[GGA-PBEsol] TiCoSi (P-62m), cobalt-site bismuth, 1 in 9: ΔE_sub = 3.82 eV
[mBEEF] YPd2ZnGa2(11-20) slab (P-3m1), 8.5 Å film (remark: doubtful): near-Fermi-level density of states (DOS, window half-width ≈ 0.2 eV) = 0.447 states/eV per atom
[HSE06 hybrid DFT] CoCr2Se4 (C2/m), (110) surface, 6.8 Å film (remark: doubtful: it includes the strain energy of another functional's geometry): surface energy γ = 0.67 J/m²
[BEEF-vdW] ScRu3Sn2(10-10) slab (P-3m1), 3.9 Å film (remark: doubtful: it includes the strain energy of another functional's geometry): surface energy γ = 1.83 J/m²
[GGA-PBEsol] Ca2Zn7In (P-4m2): heat of formation = -0.22 eV/atom
[HSEsol] Ba2ThCu2Se5(010) slab (C2/m), 4.2 Å film: IP = 5.19 eV
[GGA-PBEsol] LaC8 (P6/mmm): near-Fermi-level density of states (DOS, window half-width ≈ 0.2 eV) = 0.194 states/eV per atom
[GGA-PBEsol] Zr2NbPt9 (P4/mmm), neutral platinum vacancy (site 3 of 4), 24-atom cell (remark: doubtful: the average over energy may be far from the value at the Fermi level itself, and can even change the other way): near-Fermi-level density of states (DOS, window half-width ≈ 0.4 eV) = 0.594 states/eV per atom